Crystal; System; Theory; Remark; ⟨ΔEB⟩ of Si 2p (initial state, zero at the mean line inside the Si) [eV]; Lowest initial-state contribution to the Si 2p chemical shift from the mean peak position inside the silicon [eV]; Maximum initial-state Si 2p CLS with respect to the Si-interior average [eV]
nitrided SiO2 on (001) silicon; model's 108 Si atoms bonded to four Si in the Si in a stack; PBEsol on HSE06 geometries; "atoms' shifts narrowly missed their lab check; one small model of the interface; the frozen core made Si's shifts 12% too large in test molecules"; -0.04; -0.48; 0.22